{"formula": "Sr4SbAsO", "sg": "I4mm, no. 107", "case": "Sr-site Li, site 4b at 0 0.5 0.16, in the growth that favours it most", "xc": "r²SCAN+rVV10 with HSE06 band edges", "remark": "further charges may be stable", "defect formation energy at the valence band maximum (q = 0) [eV]": 1.18, "defect formation energy at the valence band maximum (q = -1) [eV]": 1.33}
{"formula": "ZnGa2GeN4", "sg": "I-42m", "case": "Si on Ga's site, in equilibrium with the phases into which the crystal would decompose", "xc": "r²SCAN with HSE06 band edges", "defect formation energy at the valence band maximum (q = +1) [eV]": -1.44, "defect formation energy at the valence band maximum (q = 0) [eV]": 1.53}